DFT results

zincblende indium phosphide (space group F-43m, #216), complex formed by magnesium at the indium position and a phosphorus-on-indium antisite (Mg_In–P_In), minimum-energy configuration at every charge state by HSE (remark: a charge isn't stable at this strain) => (0/-1) charge transition level above the VBM at +1.5% hydrostatic volume change 1.296 eV, ε(0/-1) − E_VBM at +2% (001) biaxial strain, lowest-energy orientation 1.186 eV
wurtzite ZnO (space group P63mc), Os on Zn's site, in its lowest form at each charge by HSE (remark: the spin is unsure; a charge isn't stable at this strain; not checked against measurements) => (+2/+1) charge transition level above the VBM at +1.5% hydrostatic volume change 2.490 eV
cuprous oxide (space group Pn-3m, #224), complex formed by chlorine at the oxygen position and a missing copper atom (Cl_O–v_Cu), minimum-energy configuration at every charge state by HSE (remark: the supercell may bias an open shell's anisotropy; a charge isn't stable at this strain; not checked against measurements) => (0/-1) charge transition level above the VBM at +1.5% hydrostatic volume change 2.158 eV, ε(0/-1) − E_VBM at -2% (001) biaxial strain, lowest-energy orientation 1.961 eV, ε(0/-1) − E_VBM at +2% (001) biaxial strain, lowest-energy orientation 2.000 eV, Fermi level above E_V at which the stable charge state changes between 0 and -1, for the lowest-energy defect orientation at -1% strain under uniaxial stress along [110] 2.019 eV, Fermi level above E_V at which the stable charge state changes between 0 and -1, for the lowest-energy defect orientation at +1% strain under uniaxial stress along [110] 2.036 eV